With r2SCAN, we obtain for Sn2PbP2Se6 [P-3] an average volume per atom of 28.1 Å³ per atom.